Computed values

crystal & symmetry & case & method & remark & result \\
\hline
In$_{2}$NAs & No. 160 & +2% uniaxial strain along [0001], other dimensions held & DFT-r2SCAN & - & mean distance to the nearest neighbour 2.340 Å; shortest distance from In to its first shell of neighbours 2.173 Å; longest distance from In to its first shell of neighbours 2.630 Å \\
ScInN$_{2}$ & No. 166 & - & DFT-PBEsol & - & volume 11.9 Å³/atom \\
MnFeNi$_{6}$ & No. 123 & -1.2% biaxial strain in the (110) plane & MEAM (force field) & - & volume 11.1 Å³/atom \\
SnGeS2 & Pmn21 & at 4 GPa & DFT (LDA) & without LO-TO splitting & highest zone-center phonon frequency 308 cm-1 \\
BiSbSe3 & R3m & +1% biaxial strain in the (0001) plane & PBE+D3(BJ) & - & energy relative to the unstrained cell 1.441 meV/atom; mean in-plane stress, positive in tension 0.843 GPa \\
CdZnSSe & No. 156 & - & CHGNet 0.3.0 (machine-learned potential) & - & volume 24.8 Å³/atom \\
Mg$_{5}$ZnO$_{6}$ & No. 157 & +1% biaxial strain in the (10-10) plane & rigid-ion Morse (force field) & - & energy relative to the unstrained cell 0.911 meV/atom; mean in-plane stress, positive in tension 1.257 GPa \\
aluminum monoselenide & - & 2D slab & HSE06@PBE & - & electron affinity 3.20 eV \\
Hf$_{5}$C$_{2}$N$_{3}$ & No. 166 & +2.4% biaxial strain in the (0001) plane & DFT-PBE & - & lattice constant a 3.321 Å; lattice constant c 39.08 Å; density 12.79 g/cm³; mean distance to the nearest neighbour 2.303 Å; shortest distance from Hf to its first shell of neighbours 2.286 Å; longest distance from Hf to its first shell of neighbours 2.355 Å \\
Hf$_{2}$SiO & No. 166 & - & WC & doubtful & density of states within about 0.2 eV of the Fermi level 0.238 states/eV per atom \\
ScInSn$_{2}$Al$_{2}$O$_{8}$ & No. 6 & at 3 GPa & PBE0 & - & calculated smallest direct gap 2.793 eV \\
Cs$_{2}$LiInBr$_{6}$ & No. 225 & - & PBE+D3 & - & volume 33.8 Å³/atom \\
NaLiS2 & P63/mmc & +0.8% uniaxial strain along [1-100] & PET-OMAD-S (machine-learned potential) & - & volume 19.1 Å³/atom \\
PdTa$_{2}$P$_{3}$F$_{3}$ & No. 8 & - & PBE+D3(BJ) & - & formation energy -1.13 eV/atom \\
SnSSe & No. 156 & - & PBE+D3(BJ) & - & lattice constant a 3.752 Å; lattice constant c 11.86 Å; density 5.277 g/cm³; mean distance to the nearest neighbour 2.656 Å \\
AlIn$_{2}$GaN$_{2}$As$_{2}$ & No. 3 & -0.8% uniaxial strain along [010] & DFT-PBE & - & density of states within about 0.2 eV of the Fermi level 0.142 states/eV per atom; energy relative to the unstrained cell 0.146 meV/atom; uniaxial stress, positive in tension -0.415 GPa \\